Simulation summary

[PBEsol on HSE06 geometries] baddeleyite (ZrO2), complex formed by an Y atom occupying a Zr lattice site and a Mg atom occupying a Zr lattice site, charge 0, spin 1/2, about C1 symmetry, nucleus: Zr with 7 O at 2.06 to 2.32 Å, 2.32 Å from the atom with the most spin (remark: the isotropic part is numerically unsure by about 3 MHz; the isotropic part lacks core polarization): ⁹¹Zr isotropic hyperfine coupling constant = 3.88 MHz
[DD-PBE0 on HSE06 geometries] HfZrO4 [No. 7], complex formed by a Ti atom occupying a Hf lattice site and a La atom occupying a Zr lattice site, polar orthorhombic phase, Hf and Zr in alternate (001) planes, charge 0, spin 1/2, about C1 symmetry, nucleus: Zr with 7 O at 2.03 to 2.29 Å, 2.17 Å from the atom with the most spin (remark: a lower, rearranged state exists; the isotropic part is numerically unsure by about 3 MHz; the isotropic part lacks core polarization): ⁹¹Zr isotropic hyperfine coupling constant = 12.3 MHz